First-principles data

NiCo(TeO3)2 (P21) by r2SCAN+U => magnetic moment 0.1 μB/atom
CsCa4Bi3 (P4/mmm) by r2SCAN+rVV10 => magnetic moment 0.0 μB/atom
HfScRbO4 (#12) by hybrid DFT (HSE06) => magnetic moment 0.0 μB/atom
mercury(II) metavanadate (#5) by DFT (r2SCAN) => magnetic moment 0.0 μB/atom
WSb2O6 (#14) by r2SCAN+D4 => magnetic moment 0.0 μB/atom
BaMgZnP2 (P3m1) by LAK => magnetic moment 0.0 μB/atom
ReMoB (#127) by DFT (r2SCAN) => magnetic moment 0.0 μB/atom
Heusler AlZrPd2 by DFT (PBE) => magnetic moment 0.0 μB/atom